First-principles data

hexagonal Hg$_{2}$Yb (P6/mmm, hexagonal) by the Boltzmann equation for a metal (on r²SCAN's electron-phonon coupling, with PBEsol's spin-orbit correction) => phonon-limited resistivity at 300 K 25.84 μΩ cm
tetragonal Co$_{4}$Mn$_{3}$Ge (I4/mmm, tetragonal) by phonons alone in PBEsol, with the spins held in order, at 300 K => phonon-limited resistivity at 300 K 45.11 μΩ cm, phonon-limited mean free path of electrons at 300 K 6.9 nm
cubic Ti$_{4}$CN$_{3}$ (Pm$\bar{3}$m, cubic), spin-orbit: if heavy by phonons alone in r²SCAN, at 300 K => phonon-limited resistivity at 300 K 17.27 μΩ cm, mean free path of electrons at 300 K in r2SCAN, with any correction for spin-orbit coupling 4.8 nm
hexagonal Ga$_{2}$Ta$_{3}$Hf (P$\bar{6}$m2, hexagonal), spin-orbit: if heavy by the Boltzmann equation for a metal (on r²SCAN's electron-phonon coupling, with PBEsol's spin-orbit correction) => phonon-limited resistivity at 300 K 57.42 μΩ cm, phonon-limited resistivity at 300 K along the best direction in r2SCAN, with any correction for spin-orbit coupling 40.73 μΩ cm, ratio of the highest to the lowest resistivity by direction in r2SCAN, with any correction for spin-orbit coupling 1.77, mean free path of electrons at 300 K in r2SCAN, with any correction for spin-orbit coupling 3.5 nm, Drude lifetime of the electrons at 300 K in r2SCAN, with any correction for spin-orbit coupling 7.0 fs, resistivity at 300 K of a square wire 8 nm wide in r2SCAN, with any correction for spin-orbit coupling 56.3 μΩ cm
tetragonal NiCo$_{4}$Mn$_{2}$SiB$_{2}$ (P4/mbm, tetragonal) by phonons alone in PBEsol, with the spins held in order, at 300 K => phonon-limited resistivity at 300 K 33.41 μΩ cm, phonon-limited mean free path of electrons at 300 K 8.5 nm
rhombohedral Sn$_{3}$Te$_{4}$ (R$\bar{3}$m, rhombohedral), spin-orbit: if heavy by the Boltzmann equation for a metal (on r²SCAN's electron-phonon coupling, with PBEsol's spin-orbit correction) => phonon-limited resistivity at 300 K 98.33 μΩ cm, phonon-limited resistivity at 300 K along the best direction in r2SCAN, with any correction for spin-orbit coupling 80.36 μΩ cm, ratio of the highest to the lowest resistivity by direction in r2SCAN, with any correction for spin-orbit coupling 2.21, mean free path of electrons at 300 K in r2SCAN, with any correction for spin-orbit coupling 3.4 nm, Drude lifetime of the electrons at 300 K in r2SCAN, with any correction for spin-orbit coupling 6.2 fs, resistivity at 300 K of a square wire 8 nm wide in r2SCAN, with any correction for spin-orbit coupling 106.1 μΩ cm
cubic PtNiSc$_{2}$ (Fm$\bar{3}$m, cubic), spin-orbit: if heavy by the Boltzmann equation for a metal (on r²SCAN's electron-phonon coupling, with PBEsol's spin-orbit correction) => phonon-limited resistivity at 300 K 17.40 μΩ cm, phonon-limited resistivity at 300 K along the best direction in r2SCAN, with any correction for spin-orbit coupling 17.40 μΩ cm, ratio of the highest to the lowest resistivity by direction in r2SCAN, with any correction for spin-orbit coupling 1.00, mean free path of electrons at 300 K in r2SCAN, with any correction for spin-orbit coupling 5.8 nm, Drude lifetime of the electrons at 300 K in r2SCAN, with any correction for spin-orbit coupling 9.0 fs, resistivity at 300 K of a square wire 8 nm wide in r2SCAN, with any correction for spin-orbit coupling 24.4 μΩ cm
Y2AsSe (R-3m), spin-orbit: if heavy by phonons alone in r²SCAN, at 300 K => phonon-limited resistivity at 300 K 18.25 μΩ cm, mean free path of electrons at 300 K in r2SCAN, with any correction for spin-orbit coupling 9.6 nm
rhombohedral Sc$_{2}$NS (R$\bar{3}$m, rhombohedral), spin-orbit: if heavy by phonons alone in r²SCAN, at 300 K => phonon-limited resistivity at 300 K 25.30 μΩ cm, mean free path of electrons at 300 K in r2SCAN, with any correction for spin-orbit coupling 6.0 nm
tetragonal Sc$_{2}$AsS (I4$_{1}$/amd, tetragonal), spin-orbit: if heavy by phonons alone in r²SCAN, at 300 K => phonon-limited resistivity at 300 K 18.95 μΩ cm, mean free path of electrons at 300 K in r2SCAN, with any correction for spin-orbit coupling 7.8 nm
tetragonal TaTiN (P4/nmm, tetragonal), spin-orbit: if heavy by the Boltzmann equation for a metal (on r²SCAN's electron-phonon coupling, with PBEsol's spin-orbit correction) => phonon-limited resistivity at 300 K 38.45 μΩ cm, phonon-limited resistivity at 300 K along the best direction in r2SCAN, with any correction for spin-orbit coupling 30.93 μΩ cm, ratio of the highest to the lowest resistivity by direction in r2SCAN, with any correction for spin-orbit coupling 2.42, mean free path of electrons at 300 K in r2SCAN, with any correction for spin-orbit coupling 5.3 nm, Drude lifetime of the electrons at 300 K in r2SCAN, with any correction for spin-orbit coupling 11.7 fs, resistivity at 300 K of a square wire 8 nm wide in r2SCAN, with any correction for spin-orbit coupling 47.9 μΩ cm
Fe3Ni12Zn (Im-3m) by phonons alone in PBEsol, with the spins held in order, at 300 K => phonon-limited resistivity at 300 K 2.65 μΩ cm, phonon-limited mean free path of electrons at 300 K 53.7 nm
orthorhombic Hf$_{3}$ScN$_{4}$ (Cmmm, orthorhombic), spin-orbit: if heavy by the Boltzmann equation for a metal (on r²SCAN's electron-phonon coupling, with PBEsol's spin-orbit correction) => phonon-limited resistivity at 300 K 15.24 μΩ cm, phonon-limited resistivity at 300 K along the best direction in r2SCAN, with any correction for spin-orbit coupling 14.34 μΩ cm, ratio of the highest to the lowest resistivity by direction in r2SCAN, with any correction for spin-orbit coupling 1.10, mean free path of electrons at 300 K 6.0 nm, Drude lifetime of the electrons at 300 K in r2SCAN, with any correction for spin-orbit coupling 5.8 fs, resistivity at 300 K of a square wire 8 nm wide in r2SCAN, with any correction for spin-orbit coupling 23.5 μΩ cm
tetragonal InNiMg$_{4}$ (P4/mmm, tetragonal), spin-orbit: if heavy by phonons alone in r²SCAN, at 300 K => phonon-limited resistivity at 300 K 7.21 μΩ cm, mean free path of electrons at 300 K in r2SCAN, with any correction for spin-orbit coupling 16.2 nm
HfZr3N4 (P-6m2), spin-orbit: if heavy by the Boltzmann equation for a metal (on r²SCAN's electron-phonon coupling, with PBEsol's spin-orbit correction) => phonon-limited resistivity at 300 K 31.02 μΩ cm, phonon-limited resistivity at 300 K along the best direction in r2SCAN, with any correction for spin-orbit coupling 18.71 μΩ cm, ratio of the highest to the lowest resistivity by direction in r2SCAN, with any correction for spin-orbit coupling 2.47, mean free path of electrons at 300 K in r2SCAN, with any correction for spin-orbit coupling 12.1 nm, Drude lifetime of the electrons at 300 K in r2SCAN, with any correction for spin-orbit coupling 20.1 fs, resistivity at 300 K of a square wire 8 nm wide in r2SCAN, with any correction for spin-orbit coupling 32.3 μΩ cm
tetragonal GaCo$_{4}$Mn$_{3}$ (I4/mmm, tetragonal) by phonons alone in PBEsol, with the spins held in order, at 300 K => phonon-limited resistivity at 300 K 40.01 μΩ cm
VWMnB4 (Imm2) by phonons alone in PBEsol, with the spins held in order, at 300 K => phonon-limited resistivity at 300 K 28.03 μΩ cm, phonon-limited mean free path of electrons at 300 K 5.3 nm
monoclinic Sc$_{2}$MgS$_{3}$ (C2/m, monoclinic), spin-orbit: if heavy by phonons alone in r²SCAN, at 300 K => phonon-limited resistivity at 300 K 49.77 μΩ cm, mean free path of electrons at 300 K in r2SCAN, with any correction for spin-orbit coupling 3.4 nm
orthorhombic Au$_{3}$YCa$_{2}$ (Cmcm, orthorhombic), spin-orbit: if heavy by the Boltzmann equation for a metal (on r²SCAN's electron-phonon coupling, with PBEsol's spin-orbit correction) => phonon-limited resistivity at 300 K 25.36 μΩ cm, phonon-limited resistivity at 300 K along the best direction in r2SCAN, with any correction for spin-orbit coupling 17.61 μΩ cm, ratio of the highest to the lowest resistivity by direction in r2SCAN, with any correction for spin-orbit coupling 1.87, mean free path of electrons at 300 K in r2SCAN, with any correction for spin-orbit coupling 9.9 nm, Drude lifetime of the electrons at 300 K in r2SCAN, with any correction for spin-orbit coupling 16.7 fs, resistivity at 300 K of a square wire 8 nm wide in r2SCAN, with any correction for spin-orbit coupling 30.9 μΩ cm
rhombohedral Sc$_{2}$SbS (R$\bar{3}$m, rhombohedral), spin-orbit: if heavy by the Boltzmann equation for a metal (on r²SCAN's electron-phonon coupling, with PBEsol's spin-orbit correction) => phonon-limited resistivity at 300 K 39.35 μΩ cm, phonon-limited resistivity at 300 K along the best direction in r2SCAN, with any correction for spin-orbit coupling 33.79 μΩ cm, ratio of the highest to the lowest resistivity by direction in r2SCAN, with any correction for spin-orbit coupling 1.74, mean free path of electrons at 300 K in r2SCAN, with any correction for spin-orbit coupling 4.5 nm, Drude lifetime of the electrons at 300 K in r2SCAN, with any correction for spin-orbit coupling 8.4 fs, resistivity at 300 K of a square wire 8 nm wide in r2SCAN, with any correction for spin-orbit coupling 51.4 μΩ cm
orthorhombic Fe$_{5}$B$_{2}$ (Cmmm, orthorhombic) by phonons alone in PBEsol, with the spins held in order, at 300 K => phonon-limited resistivity at 300 K 16.92 μΩ cm, phonon-limited mean free path of electrons at 300 K 8.3 nm
Rh4Zn3Sn (Im-3m), spin-orbit: if heavy by the Boltzmann equation for a metal (on r²SCAN's electron-phonon coupling, with PBEsol's spin-orbit correction) => phonon-limited resistivity at 300 K 4.97 μΩ cm, phonon-limited resistivity at 300 K along the best direction in r2SCAN, with any correction for spin-orbit coupling 4.97 μΩ cm, ratio of the highest to the lowest resistivity by direction in r2SCAN, with any correction for spin-orbit coupling 1.00, mean free path of electrons at 300 K in r2SCAN, with any correction for spin-orbit coupling 27.3 nm, Drude lifetime of the electrons at 300 K in r2SCAN, with any correction for spin-orbit coupling 34.0 fs, resistivity at 300 K of a square wire 8 nm wide in r2SCAN, with any correction for spin-orbit coupling 22.7 μΩ cm
ZnIn5S8 (F-43m), spin-orbit: if heavy by phonons alone in r²SCAN, at 300 K => phonon-limited resistivity at 300 K 72.28 μΩ cm, mean free path of electrons at 300 K in r2SCAN, with any correction for spin-orbit coupling 5.2 nm
Zr3FeCo8 (P-4m2) by phonons alone in PBEsol, with the spins held in order, at 300 K => phonon-limited resistivity at 300 K 55.97 μΩ cm, phonon-limited mean free path of electrons at 300 K 4.4 nm